DFT results

compound, symmetry, case, theory, remark, result
InGa6As5Sb2, Imm2, "+2% biaxial strain in the (001) plane, other dimensions held", PET-OMAD-S (machine-learned potential), -, "strain energy 7.521 meV per atom; average in-plane normal stress (+ tensile, − compressive) 2.289 GPa"
MgZnO2, "Pmmn, orthorhombic", "+3% (100) biaxial strain, out-of-plane dimension fixed", optB88-vdW, -, "strain energy 20.73 meV per atom; average in-plane normal stress (+ tensile, − compressive) 10.41 GPa"
rhombohedral Sb2Te3, R-3m, -1.6% uniaxial strain along [1-100], rVV10, -, strain energy 1.316 meV per atom; uniaxial tensile stress (negative in compression) -0.767 GPa
K2NiF4-type Rb2MgF4, -, [100] axis strained uniaxially by +2%, r2SCAN+D3(BJ), -, strain energy 1.310 meV per atom; uniaxial tensile stress (negative in compression) 1.522 GPa
CdZn5S4Se2, P3m1, +3.38% shear strain between [11-20] and [1-100], r2SCAN meta-GGA, -, strain energy 2.198 meV per atom; stress in shear 0.970 GPa
RbNaMgO2, "C2/c, monoclinic", under biaxial strain of -1.5% in the (001) plane, r2SCAN+D3(BJ), -, "strain energy 2.428 meV per atom; average in-plane normal stress (+ tensile, − compressive) -1.692 GPa"
In2GaAlSb3As, "P1, triclinic", under biaxial strain of +2% in the (001) plane, r2SCAN meta-GGA, -, "strain energy 5.779 meV per atom; average in-plane normal stress (+ tensile, − compressive) 1.495 GPa"
InGa2N3, "I-4m2, tetragonal", "uniaxial ε_[001] = +3%, ε⊥ = 0", r2SCAN meta-GGA, -, strain energy 8.557 meV per atom; uniaxial tensile stress (negative in compression) 7.327 GPa
Al2PBi, "I-42d, tetragonal", [001] axis strained uniaxially by -1.5%, PET-OMat-S (machine-learned potential), -, strain energy 0.981 meV per atom; uniaxial tensile stress (negative in compression) -0.801 GPa
In2TeS, "Pmn21, orthorhombic", [001] axis strained uniaxially by +1.2%, PET-OMAD-S (machine-learned potential), -, strain energy 0.812 meV per atom; uniaxial tensile stress (negative in compression) 0.821 GPa
AgZnAsO4, "I-4, tetragonal", "+1.5% (001) biaxial strain, out-of-plane dimension fixed", MACE-MPA-0 (machine-learned potential), -, "strain energy 2.662 meV per atom; average in-plane normal stress (+ tensile, − compressive) 1.770 GPa"
HfZrTa2Ge2, "I4mm, tetragonal", [110] axis strained uniaxially by +0.5%, MACE-MPA-0 (machine-learned potential), -, strain energy 0.431 meV per atom; uniaxial tensile stress (negative in compression) 1.471 GPa
MgHg6Se5Te2, "R3m, rhombohedral", under biaxial strain of -1.6% in the (0001) plane, DFT (PBEsol), -, "strain energy 3.881 meV per atom; average in-plane normal stress (+ tensile, − compressive) -1.295 GPa"
bromellite (beryllium oxide), -, under biaxial strain of +1% in the (10-10) plane, rMS-RPBEl, -, "strain energy 1.905 meV per atom; average in-plane normal stress (+ tensile, − compressive) 4.628 GPa"
SrMg4Sc, F-43m, +0.8% uniaxial strain along [110], PET-OMat-S (machine-learned potential), -, strain energy 0.222 meV per atom; uniaxial tensile stress (negative in compression) 0.312 GPa
MgCdPt2In2, "P-4m2, tetragonal", under biaxial strain of +1% in the (001) plane, HSE06 hybrid DFT, doubtful, strain energy 1.127 meV per atom
Sc6WO12, R-3, +3.6% shear strain between [1-100] and [0001], SevenNet-0 (machine-learned potential), -, strain energy 3.844 meV per atom; stress in shear 2.920 GPa
ZrNi6Al, P4/mmm, -3% biaxial strain in the (110) plane, MACE-MPA-0 (machine-learned potential), -, "strain energy 22.05 meV per atom; average in-plane normal stress (+ tensile, − compressive) -9.666 GPa"
In4AlAs3Sb2, R3m, "+1.5% biaxial strain in the (0001) plane, other dimensions held", MACE-MPA-0 (machine-learned potential), -, "strain energy 4.659 meV per atom; average in-plane normal stress (+ tensile, − compressive) 1.567 GPa"
Fe3Si, Fm-3m, -0.8% uniaxial strain along [001], PET-OMat-S (machine-learned potential), -, strain energy 0.374 meV per atom; uniaxial tensile stress (negative in compression) -1.322 GPa
Nb8AsP7, "Cmm2, orthorhombic", under biaxial strain of -0.8% in the (010) plane, HSE06 hybrid DFT, -, "strain energy 2.209 meV per atom; average in-plane normal stress (+ tensile, − compressive) -2.789 GPa"
calcite-type gallium borate, "R-3c, rhombohedral", [0001] axis strained uniaxially by +0.8%, PET-MAD-S 1.6 (machine-learned potential), -, strain energy 0.439 meV per atom; uniaxial tensile stress (negative in compression) 2.011 GPa
InGa4As2Sb3, "Imm2, orthorhombic", under biaxial strain of -1% in the (001) plane, DFT-LDA, -, "strain energy 1.583 meV per atom; average in-plane normal stress (+ tensile, − compressive) -0.967 GPa"
GaAlAsSb, "Pmc21, orthorhombic", under biaxial strain of -0.5% in the (100) plane, DFT (PBEsol), -, "strain energy 0.515 meV per atom; average in-plane normal stress (+ tensile, − compressive) -0.643 GPa"